{"formula": "Ni(PF3)4/AlH3(N(CH3)3) thermal ALD process for NiAl on Al/Ni-terminated NiAl(110)", "case": "doses: 10 Pa for 2 s then 100 Pa for 10 s, with 5 s purges", "xc": "a mean-field microkinetic model on rev-vdW-DF2 (worse than guessing on published processes)", "remark": "this model missed its lab check; the cycles deposit an excess of the co-reactant's metal; the co-reactant alone keeps depositing its own metal", "net growth per cycle (GPC) of Al at 100 °C [atoms/nm²]": 1.4e+06, "net growth per cycle (GPC) of Ni at 100 °C [atoms/nm²]": 0.00, "net growth per cycle (GPC) of Al at 200 °C [atoms/nm²]": 1.3e+07, "net growth per cycle (GPC) of Ni at 200 °C [atoms/nm²]": 0.00, "net growth per cycle (GPC) of Al at 300 °C [atoms/nm²]": 1.2e+07, "net growth per cycle (GPC) of Ni at 300 °C [atoms/nm²]": 0.00}
{"formula": "polar orthorhombic (Pca21) ZrO2 with uncompensated vacancies on 3.12% of the O sites", "case": "(111) film at -2% biaxial strain, Zr32O62 cell, single domain, axis 1 the long one and 3 along the polarization as counted from fluorite", "xc": "DFT-PBEsol", "remark": "not checked against measurements", "piezoelectric modulus d33,f of a laterally clamped film along the surface normal [pm/V]": -3.26}
{"formula": "O vacancy filled by one H in amorphous In-Ga-Zn oxide, In:Ga:Zn atomic ratio 2:3:1", "case": "mean over sites", "xc": "DFT-r2SCAN", "remark": "a learned potential made the glass; not checked against measurements", "reaction energy per H for filling the vacancy from H2 gas (negative = favorable), charge state 0 when empty and +1 when filled, Fermi level at the CBM [eV]": -0.46, "reaction energy per H for filling the vacancy from H2 gas (negative = favorable), charge state +2 when empty and +1 when filled, Fermi level at the CBM [eV]": -0.21}
{"formula": "amorphous mixed oxide of indium, gallium and zinc in the atomic proportions 1:1:2", "case": "Ga atom (bonded to 4 O; 3.45 Å from the defect) at an O vacancy holding two H (charge +2; as one H on metal and a hydroxyl; the missing O was bonded to 2 In and 2 Zn; nearest metals Zn at 1.8 Å, In at 2.1 Å, In at 2.4 Å, Zn at 3.0 Å and Ga at 3.4 Å)", "xc": "DFT-r2SCAN", "remark": "such values missed their lab check; a learned potential made the glass", "⁷¹Ga QCC (C_Q) [MHz]": 15.6, "ηQ": 0.60}
{"formula": "CH3NH2 adsorbate on RuAl(100), Al-terminated", "xc": "r²SCAN+rVV10//rev-vdW-DF2", "remark": "the same calculation in rev-vdW-DF2 missed its lab check; the program warned about an electronic state", "chemisorption or physisorption energy (negative if bound) [eV]": -1.20, "E_form (ref. CH4(g), NH3(g), H2(g)) [eV]": -0.06}
{"formula": "As2Se3 (diarsenic triselenide)", "sg": "C2/m, #12", "case": "Zn-for-As substitution, on the 4i site with 6 Se neighbours at a mean 2.68 Å", "xc": "HSE06 + a hydrogenic model with r²SCAN's band mass", "remark": "this method missed its lab check", "acceptor ionization energy (0/1−) [eV]": 0.00, "(0/1−) defect level below the bottom of the conduction band [eV]": 1.02}
{"formula": "low-density amorphous InGaZnO4 (5.53 g/cm³)", "case": "Zn atom (neighbours O at 1.80, 1.88 and 2.20 Å; nearest metal Zn at 2.90 Å; 2.41 Å from the defect) at an O vacancy (charge +2; the missing O was bonded to 2 Ga and 3 Zn; nearest metals Zn at 2.1 Å, Ga at 2.2 Å, Zn at 2.4 Å, Zn at 2.4 Å and Ga at 2.8 Å)", "xc": "HSE06 on r²SCAN geometries", "remark": "such values missed their lab check; a learned potential made the glass; includes a lasting rearrangement of the glass", "⁶⁷Zn C_Q [MHz]": -54.6, "ηQ": 0.61}
{"formula": "amorphous mixed oxide of indium, gallium and zinc in the atomic proportions 3:1:2", "case": "O atom (bonded to 1 In, 2 Ga and 1 Zn at 1.88 to 2.35 Å), defect-free, quenched sample 4", "xc": "LAK on r²SCAN geometries", "remark": "such values missed their lab check; a learned potential made the glass", "¹⁷O quadrupolar coupling constant C_Q [MHz]": 2.30}
{"formula": "MgO (magnesium monoxide)", "sg": "Fm-3m, #225", "case": "(111) coherent twin boundary with an anion twin plane", "xc": "PBEsol on r²SCAN geometries", "remark": "not checked against measurements", "planar fault energy [mJ/m²]": 661}
{"formula": "polar orthorhombic ZrO2 with Ge substituting for 6.25% of the cations", "case": "clamped to the polar phase's (001) plane at 0% biaxial strain, in its own lowest orientation, one quasi-random Zr30Ge2O64 cell", "xc": "HSE06 on r²SCAN+rVV10 geometries", "remark": "not checked against measurements", "calculated band-gap energy (counting any defect levels) [eV]": 5.44}
{"formula": "MoBr3* → MoBr2* + Br* on the Si-terminated Mo3Si(110) surface", "xc": "optB88-vdW//rev-vdW-DF2", "remark": "the same calculation in rev-vdW-DF2 missed its lab check", "ETS − EIS, with the adsorbed reactant as initial state [eV]": 0.16}
{"formula": "Rh2Si", "sg": "Pnma, #62", "case": "Rh on the Si site", "xc": "RPBE + dilute-defect thermodynamics", "remark": "not checked against measurements", "effective E_f of the defect in stoichiometric material at low T [eV]": 1.34}